DFT results

the aqueous oxidation of the Al-As bond of AlCl2(H2O)-AsH2 (a cluster model of AlAs) by Br2, 3 further explicit waters, etchant at 1 mol/L, multistep oxidation by ωB97M-V/SMD//B3LYP-D4 (remark: this method missed its lab check; no saddle was found, so a constrained structure stands in for it; includes the metal's uptake of water; the metal may hold too few waters) => Gibbs energy of the first transition state relative to the separated reactants, As-Br forms and Br-Br breaks, 25 °C 7.9 kJ/mol
HF-mediated Ge–O bond scission in the GeO model cluster Ge(OH)-OGeOH in water, associative attack at 1 molar etchant, with 3 more water molecules included explicitly by ωB97M-V/SMD//B3LYP-D4 (remark: this method missed its lab check; no saddle was found, so a constrained structure stands in for it) => relative Gibbs free energy of TS1 (Ge-F bond forming and 2 H transfers, 25 °C, separated reactants set to zero) 26.8 kJ/mol, Gibbs energy of the fourth transition state relative to the separated reactants (Ge-O forms and Ge-O breaks, 25 °C) -9.3 kJ/mol
the aqueous cleavage of the Si-O bond of Si(CH2SiH3)(OH)2-OSiH3 (a cluster model of a low-k film or a silane's monolayer) by water (helped by H3PO4), 3 further explicit waters, etchant at 1 mol/L, associative path by PBE0-D3(BJ)/SMD//B3LYP-D4 (remark: this method missed its lab check; in ωB97M-V/SMD it lies below a neighboring minimum, so is no barrier from that side) => relative Gibbs free energy of TS1 (Si-O bond forming and 3 H transfers, 25 °C, separated reactants set to zero) 92.5 kJ/mol, free-energy change from the separated reactants to the second transition state (Si–O bond scission accompanied by hydrogen transfer) at 25 °C 84.9 kJ/mol
the aqueous cleavage of the Si-Si bond of SiF3-Si(SiH3)2GeH3 (a cluster model of SiGe) by F⁻, 3 further explicit waters, etchant at 1 mol/L, associative path by r²SCAN-D4/SMD//B3LYP-D4 (remark: this method missed its lab check; no saddle was found, so a constrained structure stands in for it) => free energy of the Si–F bond-forming transition state TS1 relative to the isolated reactants at 25 °C 27.8 kJ/mol